{"compound": "free-standing (100) film of 6 cation layers cut from body-centred tetragonal (P42/mnm) ZnO", "system": "indices defined for lattice constants 5.5, 5.5, 3.3 Å, nothing adsorbed", "method": "r2SCAN+rVV10", "remark": "not checked against measurements", "diagonal component of the surface stress tensor along the 3.25 Å cell edge (tension positive) [N/m]": -1.05, "surface stress ⊥ 3.25 Å cell edge (+ tensile, − compressive) [N/m]": -1.26, "absolute value of the shear surface stress τxy with x parallel to the 3.25 Å lattice vector [N/m]": 0.00}